{"formula": "PdPb₅Bi₂", "sg": "#87", "xc": "r²SCAN", "formation energy from the elements [eV atom⁻¹]": -0.05}
{"formula": "CsThBrCl₄", "sg": "#62", "xc": "r²SCAN+rVV10", "formation energy from the elements [eV atom⁻¹]": -2.43}
{"formula": "Li₂CeSi₂", "sg": "#139", "xc": "PBE", "formation energy from the elements [eV atom⁻¹]": -0.46}
{"formula": "KSr₃VAs₄", "sg": "#160", "xc": "PBE", "formation energy from the elements [eV atom⁻¹]": -0.77}
{"formula": "Fe2CuGe2", "sg": "Pmma", "xc": "r²SCAN", "formation energy from the elements [eV atom⁻¹]": 0.01}
{"formula": "Li4BaTe3", "sg": "R-3m", "xc": "PBE", "formation energy from the elements [eV atom⁻¹]": -1.23}
{"formula": "BaB₅C", "sg": "#99", "xc": "PBE", "formation energy from the elements [eV atom⁻¹]": -0.25}
{"formula": "NaSrAuGe", "sg": "#40", "xc": "PBE", "formation energy from the elements [eV atom⁻¹]": -0.49}
{"formula": "Cs₂MgHfTe₄", "sg": "#21", "xc": "r²SCAN+rVV10", "formation energy from the elements [eV atom⁻¹]": -1.15}
{"formula": "boric oxide", "sg": "#42", "xc": "r²SCAN", "formation energy from the elements [eV atom⁻¹]": -2.50, "experiment": "B2O3 (phase not stated): formation enthalpy -1263.6 kJ/mol (298 K)"}
{"formula": "β1-potassium hexafluorouranate(IV)", "xc": "r²SCAN", "formation energy from the elements [eV atom⁻¹]": -3.67}
{"formula": "TaON", "sg": "Pnma", "xc": "r²SCAN", "formation energy from the elements [eV atom⁻¹]": -1.92}
{"formula": "MgNbCo₂", "sg": "#225", "xc": "r²SCAN", "formation energy from the elements [eV atom⁻¹]": -0.05}
{"formula": "Tl3MnBr5", "sg": "C2/c", "xc": "r²SCAN+U+rVV10", "formation energy from the elements [eV atom⁻¹]": -1.03}
{"formula": "RbAg₂VS₄", "sg": "#121", "xc": "PBE", "formation energy from the elements [eV atom⁻¹]": -0.65}
{"formula": "bismuth trioxide", "sg": "#62", "xc": "PBE", "formation energy from the elements [eV atom⁻¹]": -1.10, "experiment": "Bi2O3 (monoclinic, P21/c): formation enthalpy -574 kJ/mol (298 K)"}